compound  space group  theory  V/N [Å³/atom]
BaHfO6SrV  F-43m  GGA-PBEsol  13